First-principles data

Compound  Space group  System  Theory  Remark  Result
MnMo3Ga4  P4/mmm  -  DFT (PBEsol)  not the ground state  elastic modulus C13 140.2 GPa; elastic modulus C33 265.5 GPa; elastic modulus C44 65.14 GPa; maximum spin magnetic moment on a single atom 2.974 μ_B; ν_VRH 0.360
TiMoS4  P-6m2  +2% biaxial strain in the (0001) plane  rev-vdW-DF2  -  density of states within about 0.2 eV of the Fermi energy 0.360 states/eV per atom; energy relative to the unstrained structure 9.960 meV per atom; ⟨σ∥⟩ (tension positive) 4.419 GPa
Hg3SeTe2  Cc  -  PET-MAD-S 1.6 (machine-learned potential)  -  formation energy from the elements -0.22 eV per atom
AgAlO2  P63/mmc  +2.4% biaxial strain in the (11-20) plane, other dimensions held  HSE06+BSE  -  median photon energy hν for optical transitions 5.000 eV